First-principles data

* La5N4F (Immm): DFT-r2SCAN unscreened free-electron (Drude) plasma energy 3.89 eV, smallest principal value of unscreened ħω_p 3.02 eV, lowest plasmon frequency 1.66 eV, extent of the optically clear region above the plasmon energy 0.31 eV, solar absorptance of an opaque sample 55 %, visible transmittance T_vis at a film thickness of 10 nm 84 %
* Ca-Zn-Ga compound CaZn10Ga2 (Fmmm): DFT-r2SCAN unscreened free-electron (Drude) plasma energy 5.88 eV, smallest principal value of unscreened ħω_p 5.13 eV, lowest plasmon frequency 12.26 eV, plasmonic FOM (−Re ε/Im ε) at 633 nm 0.74, solar absorptance of an opaque sample 23 %, visible transmittance T_vis at a film thickness of 10 nm 11 %